Simulation summary

Task: estimate the the study of adsorption in HSE06 (starting from r²SCAN's structures) result for the rhombohedral Hf<sub>8</sub>BC<sub>3</sub>N<sub>4</sub> (01-12) surface [R-3m].
Answer: HSE06 adsorption energy of H -0.50 eV, HSE06 adsorption energy of N -0.67 eV and HSE06 adsorption energy difference ΔE_H* − ΔE_N* 0.17 eV

Task: estimate the the study of adsorption in HSE06 (starting from r²SCAN's structures) result for the cubic Ti<sub>3</sub>NbC<sub>4</sub> (100) surface [Pm-3m].
Answer: HSE06 adsorption energy of H -0.35 eV

Q: What does the study of adsorption in HSE06 (starting from r²SCAN's structures) give for the hexagonal Cu<sub>7</sub>Ge (0001) surface [P-6m2]?
A: The HSE06 adsorption energy of H is -0.38 eV, the HSE06 adsorption energy of S is -0.98 eV and the HSE06 adsorption energy difference ΔE_H* − ΔE_S* is 0.60 eV.

Task: estimate the the study of adsorption in HSE06 (starting from r²SCAN's structures) result for the monoclinic Cu<sub>3</sub>Te<sub>2</sub> (001) surface [P2<sub>1</sub>/m].
Answer: HSE06 adsorption energy of H 0.71 eV, HSE06 adsorption energy of CO -0.26 eV and difference in adsorption energy (H minus CO) at the HSE06 level 0.97 eV

Q: What does the study of adsorption in HSE06 (starting from r²SCAN's structures) give for the hexagonal Ba<sub>5</sub>Nb<sub>3</sub>O<sub>13</sub> (0001) surface [P6<sub>3</sub>/m]?
A: The HSE06 adsorption energy of H is -2.75 eV.

Q: What does the study of adsorption in HSE06 (starting from r²SCAN's structures) give for the trigonal MnAs<sub>2</sub>O<sub>6</sub> (0001) surface [P-31m] (slab: large)?
A: The HSE06 adsorption energy of H is 0.66 eV.

Q: What does the study of adsorption in HSE06 (starting from r²SCAN's structures) give for the rhombohedral Ti<sub>4</sub>C<sub>3</sub>N (01-18) surface [R-3m]?
A: The HSE06 adsorption energy of H is -0.33 eV, the HSE06 adsorption energy of N is 0.19 eV and the HSE06 adsorption energy difference ΔE_H* − ΔE_N* is -0.52 eV.

Q: What does the study of adsorption in HSE06 (starting from r²SCAN+rVV10's structures) give for the monoclinic CoSbAs (100) surface [P2<sub>1</sub>/c]?
A: The HSE06 adsorption energy of H is -0.20 eV.

Task: estimate the the study of adsorption in HSE06 (starting from r²SCAN's structures) result for the hexagonal Na<sub>3</sub>PtAu<sub>2</sub>Sn<sub>3</sub> (10-10) surface [P-62m] (slab: large).
Answer: HSE06 adsorption energy of H -0.08 eV, HSE06 adsorption energy of CH<sub>3</sub> 0.77 eV and difference in adsorption energy (H minus CH<sub>3</sub>) at the HSE06 level -0.84 eV

Task: estimate the the study of adsorption in HSE06 (starting from r²SCAN's structures) result for the (001) surface of Hf7Ge8 [P21].
Answer: HSE06 adsorption energy of H -0.58 eV, HSE06 adsorption energy of N -1.07 eV and HSE06 adsorption energy difference ΔE_H* − ΔE_N* 0.50 eV

Task: estimate the the study of adsorption in HSE06 (starting from r²SCAN's structures) result for the (11-20) surface of rhombohedral rubidium hexafluorotungstate(V) [R-3] (slab: large).
Answer: HSE06 adsorption energy of H 0.66 eV

Q: What does the study of adsorption in HSE06 (starting from r²SCAN's structures) give for the tetragonal ZnAl<sub>2</sub>GeAs<sub>4</sub> (102) surface [I-42m] (slab: large)?
A: The HSE06 adsorption energy of H is -0.01 eV.

Q: What does the study of adsorption in HSE06 (starting from r²SCAN+rVV10's structures) give for the hexagonal Pd<sub>6</sub>Ge<sub>2</sub>Te (10-12) surface [P-62c]?
A: The HSE06 adsorption energy of H is -0.30 eV.

Q: What does the study of adsorption in HSE06 (starting from r²SCAN's structures) give for the trigonal Zr<sub>2</sub>TaSn<sub>2</sub>C<sub>2</sub> (0001) surface [P-3m1]?
A: The HSE06 adsorption energy of H is 0.02 eV.

Q: What does the study of adsorption in HSE06 (starting from r²SCAN's structures) give for the rhombohedral RuIrF<sub>6</sub> (01-12) surface [R-3] (slab: large)?
A: The HSE06 adsorption energy of H is -1.20 eV.

Q: What does the study of adsorption in HSE06 (starting from r²SCAN's structures) give for the tetragonal W<sub>2</sub>AlSi<sub>3</sub> (001) surface [P4mm]?
A: The HSE06 adsorption energy of H is -0.83 eV, the HSE06 adsorption energy of N is -1.80 eV and the HSE06 adsorption energy difference ΔE_H* − ΔE_N* is 0.97 eV.

Task: estimate the the study of adsorption in HSE06 (starting from r²SCAN's structures) result for the tetragonal Ni<sub>3</sub>Sn<sub>8</sub> (001) surface [P4/mmm].
Answer: HSE06 adsorption energy of H 0.43 eV

Task: estimate the the study of adsorption in HSE06 (starting from r²SCAN's structures) result for the (001) surface of NiCuZn2 [Pmmn].
Answer: HSE06 adsorption energy of H -0.32 eV, HSE06 adsorption energy of CH<sub>3</sub> 1.13 eV and difference in adsorption energy (H minus CH<sub>3</sub>) at the HSE06 level -1.44 eV

Q: What does the study of adsorption in HSE06 (starting from r²SCAN's structures) give for the tetragonal ScB<sub>2</sub>C (001) surface [P4<sub>2</sub>/mbc]?
A: The HSE06 adsorption energy of H is -1.12 eV, the HSE06 adsorption energy of CO is -2.62 eV and the difference in adsorption energy (H minus CO) at the HSE06 level is 1.50 eV.

Q: What does the study of adsorption in HSE06 (starting from r²SCAN's structures) give for the tetragonal Nb<sub>4</sub>CN<sub>2</sub> (100) surface [I4/mmm]?
A: The HSE06 adsorption energy of H is -0.68 eV, the HSE06 adsorption energy of N is -2.13 eV and the HSE06 adsorption energy difference ΔE_H* − ΔE_N* is 1.45 eV.

Task: estimate the the study of adsorption in HSE06 (starting from r²SCAN's structures) result for the orthorhombic nickel monoboride (111) surface [Cmcm].
Answer: HSE06 adsorption energy of H -0.46 eV, HSE06 adsorption energy of S -1.23 eV and HSE06 adsorption energy difference ΔE_H* − ΔE_S* 0.77 eV

Q: What does the study of adsorption in HSE06 (starting from r²SCAN's structures) give for the monoclinic Zr<sub>3</sub>TaC<sub>4</sub> (31-1) surface [C2/m]?
A: The HSE06 adsorption energy of H is -0.37 eV.

Task: estimate the the study of adsorption in HSE06 (starting from r²SCAN's structures) result for the orthorhombic YCu<sub>3</sub>Al<sub>2</sub> (110) surface [Cmmm].
Answer: HSE06 adsorption energy of H -0.74 eV, HSE06 adsorption energy of N -1.59 eV and HSE06 adsorption energy difference ΔE_H* − ΔE_N* 0.85 eV

Q: What does the study of adsorption in HSE06 (starting from r²SCAN's structures) give for the tetragonal Pt<sub>6</sub>Si<sub>2</sub>As (001) surface [I4/mmm]?
A: The HSE06 adsorption energy of H is -0.45 eV, the HSE06 adsorption energy of S is 0.02 eV and the HSE06 adsorption energy difference ΔE_H* − ΔE_S* is -0.46 eV.

Q: What does the study of adsorption in HSE06 (starting from r²SCAN+rVV10's structures) give for the (011) surface of RbK2VSe3S [Pnma] (slab: large)?
A: The HSE06 adsorption energy of H is 0.12 eV.

Q: What does the study of adsorption in HSE06 (starting from r²SCAN's structures) give for the (010) surface of orthorhombic Ga<sub>5</sub>O<sub>6</sub>(BO<sub>3</sub>) [Cmc2<sub>1</sub>] (remark: at this coverage)?
A: The HSE06 adsorption energy of H is 0.54 eV.

Task: estimate the the study of adsorption in HSE06 (starting from r²SCAN+rVV10's structures) result for the rhombohedral Na<sub>2</sub>Ca<sub>2</sub>SiTe (11-20) surface [R-3m] (slab: large).
Answer: HSE06 adsorption energy of H -0.33 eV

Task: estimate the the study of adsorption in HSE06 (starting from r²SCAN's structures) result for the tetragonal CuAg<sub>5</sub> (001) surface [P4/mmm] (remark: on one of two sides that nearly tie).
Answer: HSE06 adsorption energy of H 0.23 eV, HSE06 adsorption energy of CO -0.07 eV and difference in adsorption energy (H minus CO) at the HSE06 level 0.30 eV

Task: estimate the the study of adsorption in HSE06 (starting from r²SCAN's structures) result for the rhombohedral LiZrTiTaC<sub>2</sub>S<sub>2</sub> (0001) surface [R-3m].
Answer: HSE06 adsorption energy of H 0.81 eV

Task: estimate the the study of adsorption in HSE06 (starting from r²SCAN+rVV10's structures) result for the tetragonal ZrRh<sub>2</sub>SnSb<sub>2</sub> (001) surface [P-4m2].
Answer: HSE06 adsorption energy of H -0.21 eV

Task: estimate the the study of adsorption in HSE06 (starting from r²SCAN's structures) result for the cubic NiCuBe<sub>2</sub> (110) surface [Fm-3m].
Answer: HSE06 adsorption energy of H -0.66 eV, HSE06 adsorption energy of CH<sub>3</sub> 0.44 eV and difference in adsorption energy (H minus CH<sub>3</sub>) at the HSE06 level -1.11 eV

Task: estimate the the study of adsorption in HSE06 (starting from r²SCAN's structures) result for the tetragonal Pt<sub>6</sub>Si<sub>2</sub>P (001) surface [I4/mmm].
Answer: HSE06 adsorption energy of H -0.40 eV, HSE06 adsorption energy of S 0.22 eV and HSE06 adsorption energy difference ΔE_H* − ΔE_S* -0.62 eV